Computed values

PET-MAD-S 1.6 (machine-learned potential) predicts that In4BAs4Sb (R3m) has an E_f of -0.16 eV/atom.